Simulation summary

InGaZnO4 with an amorphous structure, H atom (neighbours Ga at 1.90 Å (which has 4 O), In at 1.97 Å (5 O); nearest O at 2.48 and 2.61 Å) at an O vacancy holding one H (charge +1; as H on metal; the missing O was bonded to 1 In and 2 Ga; nearest metals Ga at 1.9 Å, Ga at 2.1 Å, In at 2.3 Å, Zn at 2.8 Å and Zn at 3.1 Å) | LAK on r2SCAN geometries (remark: such values missed their lab check, which had only other elements; a learned potential made the glass; includes a lasting rearrangement of the glass) | ²H quadrupole coupling constant C_Q 0.046 MHz | asymmetry parameter of the nuclear quadrupole interaction 0.23